{"compound": "Ga₂Al₃P₃Sb₂", "space_group": "Imm2", "system": "V_{Sb}⁰, cell size N_atoms = 30", "method": "HSE06", "remark": "doubtful", "theoretical maximum gap around the Fermi energy [eV]": 0.263}
{"compound": "Ti4CoCu3", "space_group": "I4mm", "system": "(100) surface, 10.7 Å film", "method": "LDA", "remark": "doubtful: it includes the strain energy of another functional's geometry", "γ_surf [J/m^2]": 2.05}
{"compound": "In₂Ga₄Te₅Se", "space_group": "Cm", "system": "ultrathin sheet, 1 ML", "method": "r2SCAN+D3(BJ)+SOC", "remark": "doubtful", "VBM depth below vacuum [eV]": 5.21}
{"compound": "Ca2PtGe3", "space_group": "P6/mmm", "system": "Al substituting for Ge, 1 in 12", "method": "r2SCAN", "a-axis lattice constant [Å]": 8.474, "unit-cell parameter c [Å]": 4.239, "average of the 3 shortest interatomic distances from the doping site [Å]": 2.425, "relative change in volume per atom [%]": 0.705}
{"compound": "Sr₂RhZn intermetallic", "space_group": "R3m", "system": "(112̄0) facet, 8.6 Å thick layer", "method": "r2SCAN+D3(BJ)", "electron work function [eV]": 2.69}
{"compound": "MgSnGe₂O₆", "space_group": "R3", "method": "HSE06", "theoretical bandgap energy [eV]": 4.04}
{"compound": "RhAuIn₄ intermetallic", "space_group": "P4/mmm", "system": "(101) facet, 3.7 Å thick layer", "method": "BEEF-vdW", "electron work function [eV]": 4.09}
{"compound": "Sr₃In₂Sn₂ intermetallic", "space_group": "Immm", "method": "r2SCAN", "a-axis lattice constant [Å]": 4.621, "cell parameter along the b axis [Å]": 5.008, "unit-cell parameter c [Å]": 20.67}